DFT results

[LAK] Cd2PdLa in Cmcm, orthorhombic, r2SCAN cell and atomic positions, with b > c > a: mean Fermi velocity vF = 5.38 ×10⁵ m/s